MoZrGe (Pnma, orthorhombic), (100) surface plane, 7.0 Å film by LDA → density of electronic states g(E) within roughly 0.2 eV on either side of the Fermi level 0.727 states/eV per atom
Al4CuIr2 (R-3m, rhombohedral) by PBEsol → density of electronic states g(E) within roughly 0.2 eV on either side of the Fermi level 0.256 states/eV per atom, Hill-averaged shear modulus G_H 72.96 GPa, modulus of elasticity (Hill average) 191.6 GPa, elastic modulus C11 294.9 GPa, elastic modulus C12 138.0 GPa, elastic modulus C13 101.8 GPa
BiSnNi, thin (11-20)-oriented layer, about 8 Å thick (on the ordered crystal's own axes) by PBEsol (remark: doubtful) → density of electronic states g(E) within roughly 0.2 eV on either side of the Fermi level 0.463 states/eV per atom
W3GeSi5 (I4mm, tetragonal) by N12 → density of electronic states g(E) within roughly 0.2 eV on either side of the Fermi level 0.111 states/eV per atom
Zr3Au2Zn4 (C2/m), (001) surface, 21.0 Å film by HSE06 → density of electronic states g(E) within roughly 0.2 eV on either side of the Fermi level 0.581 states/eV per atom
PdHfAs (P-62m, hexagonal), (10-10) surface plane, 11.5 Å film by PBEsol → density of electronic states g(E) within roughly 0.2 eV on either side of the Fermi level 0.617 states/eV per atom
VScB4, thin (11-20)-oriented layer, about 8 Å thick, with Y for the outermost Sc by PBEsol → density of electronic states g(E) within roughly 0.2 eV on either side of the Fermi level 0.308 states/eV per atom
Pt, (111) film, about 9 Å thick, with Ni for the outermost Pt by WC → density of electronic states g(E) within roughly 0.2 eV on either side of the Fermi level 1.834 states/eV per atom, degree of spin polarisation around E_F -67.65 %, largest atomic spin magnetic moment 0.890 Bohr magnetons
ScGeO, (100) film, about 7 Å thick (on the ordered crystal's own axes), with Lu for the outermost Sc by HSE06 → density of electronic states g(E) within roughly 0.2 eV on either side of the Fermi level 0.306 states/eV per atom
LaZr2Ga2 (I4/mmm) by HSE06 → density of electronic states g(E) within roughly 0.2 eV on either side of the Fermi level 1.030 states/eV per atom
Al5Sc4Mg (P4/mmm, tetragonal), (101) surface plane, 6.2 Å film by HSEsol → density of electronic states g(E) within roughly 0.2 eV on either side of the Fermi level 0.566 states/eV per atom
ScCaSe2 (P4/mmm, tetragonal) by r²SCAN+rVV10 → density of electronic states g(E) within roughly 0.2 eV on either side of the Fermi level 0.422 states/eV per atom, mean carrier speed at the Fermi energy 5.580 10⁵ m/s
Au2Ni4Si7 (C2/m, monoclinic), (001) surface plane, 22.4 Å film by r²SCAN+SOC → density of electronic states g(E) within roughly 0.2 eV on either side of the Fermi level 0.301 states/eV per atom
ZrCd (P4/nmm) by v2-sregTM → density of electronic states g(E) within roughly 0.2 eV on either side of the Fermi level 0.727 states/eV per atom, mean carrier speed at the Fermi energy 3.856 10⁵ m/s
PdIrSi2 (Pmc21, orthorhombic) by r2SCAN → density of electronic states g(E) within roughly 0.2 eV on either side of the Fermi level 0.194 states/eV per atom
Co4NiAl3 (R3m), (11-20) surface, 6.5 Å film by r2SCAN → density of electronic states g(E) within roughly 0.2 eV on either side of the Fermi level 0.675 states/eV per atom, degree of spin polarisation around E_F -40.34 %, largest atomic spin magnetic moment 2.098 Bohr magnetons
Zn3Sr (R-3m, rhombohedral), (11-20) surface plane, 8.6 Å film by LDA → density of electronic states g(E) within roughly 0.2 eV on either side of the Fermi level 0.500 states/eV per atom
Ni5Ir4 (I4/mmm, tetragonal), (110) surface plane, 22.0 Å film by HSE06 → density of electronic states g(E) within roughly 0.2 eV on either side of the Fermi level 0.920 states/eV per atom
TiNb (I4/mmm), (110) surface, 11.4 Å film by HSE06 → density of electronic states g(E) within roughly 0.2 eV on either side of the Fermi level 1.075 states/eV per atom
WTa2O6 (P42/mnm, tetragonal), (001) surface plane, 16.9 Å film by r2SCAN → density of electronic states g(E) within roughly 0.2 eV on either side of the Fermi level 0.323 states/eV per atom
Ta2HfSe6 (C2/m, monoclinic), nanosheet, 1 layer by HSE06+D3(BJ) → density of electronic states g(E) within roughly 0.2 eV on either side of the Fermi level 0.419 states/eV per atom
TcRb2Br2I4 (C2/m, monoclinic), (001) surface plane, 6.3 Å film by TASK → density of electronic states g(E) within roughly 0.2 eV on either side of the Fermi level 1.558 states/eV per atom
Ga3NiIr2Ti3 (P-62m, hexagonal), (10-10) surface plane, 18.4 Å film by PBEsol → density of electronic states g(E) within roughly 0.2 eV on either side of the Fermi level 0.641 states/eV per atom
Cu5Ag2 (I4/mmm, tetragonal), (001) surface plane, 11.9 Å film by PBEsol → density of electronic states g(E) within roughly 0.2 eV on either side of the Fermi level 0.316 states/eV per atom
In2ZnPd8, thin (110)-oriented layer, about 12 Å thick (on the ordered crystal's own axes), with Tl for the outermost In by PBEsol → density of electronic states g(E) within roughly 0.2 eV on either side of the Fermi level 0.493 states/eV per atom
MoTaHf2Si2 (Pmn21, orthorhombic), (100) surface plane, 5.3 Å film by r2SCAN → density of electronic states g(E) within roughly 0.2 eV on either side of the Fermi level 0.789 states/eV per atom
AlCu2Ag (P4mm, tetragonal), (110) surface plane, 6.5 Å film by HSE06 (remark: doubtful: the k-mesh, or the interpolation on it, may be too coarse) → density of electronic states g(E) within roughly 0.2 eV on either side of the Fermi level 0.258 states/eV per atom
Fe2CsSe3 (Cmcm, orthorhombic), (110) surface plane, 7.4 Å film by r2SCAN → density of electronic states g(E) within roughly 0.2 eV on either side of the Fermi level 0.510 states/eV per atom, degree of spin polarisation around E_F 90.66 %, largest atomic spin magnetic moment 2.323 Bohr magnetons
AgV4S8 (I-4m2, tetragonal), (001) surface plane, 4.8 Å film by PBEsol → density of electronic states g(E) within roughly 0.2 eV on either side of the Fermi level 0.662 states/eV per atom, degree of spin polarisation around E_F 95.10 %, largest atomic spin magnetic moment 1.139 Bohr magnetons
In4AuNi (P4/mmm, tetragonal), (101) surface plane, 7.3 Å film by r2SCAN → density of electronic states g(E) within roughly 0.2 eV on either side of the Fermi level 0.493 states/eV per atom
Sr3Cu2O5 (Immm) by GAM → density of electronic states g(E) within roughly 0.2 eV on either side of the Fermi level 0.243 states/eV per atom
Ti2Pd, (101) film, about 12 Å thick by optPBE-vdW → density of electronic states g(E) within roughly 0.2 eV on either side of the Fermi level 1.003 states/eV per atom